- Ba3ScTi2O9 (space group P-3m1): r2SCAN meta-GGA unscreened plasma energy of free electrons 1.43 eV, least unscreened plasma energy over polarisations 1.07 eV, lowest plasmon 0.92 eV, width of clear window above plasmon 2.47 eV, sunlight absorbed by an opaque piece 84 %, daylight through a 10 nm film 93 %
- intermetallic Hf2RhAu (space group C2/m): r2SCAN meta-GGA elastic constant (C11) 283 GPa, elastic constant (C12) 130 GPa, elastic constant (C13) 114 GPa, elastic constant (C22) 191 GPa, elastic constant (C23) 129 GPa, elastic constant (C33) 277 GPa
- MgCdGa4S8 (magnesium cadmium gallium sulfide) (space group P-4): r2SCAN with spin–orbit coupling valence split off energy 0.077 eV, valence spin splitting 7 meV, valence spin splitting coefficient α 0.15 eV Å, conduction spin splitting 0.00 meV
- spinel Y2CdSe4 (space group Fd-3m): r2SCAN with spin–orbit coupling valence split off energy 0.40 eV, valence spin splitting 0.00 meV, valence spin splitting coefficient α 0.00 eV Å, conduction spin splitting 0.00 meV, conduction spin splitting coefficient α 0.00 eV Å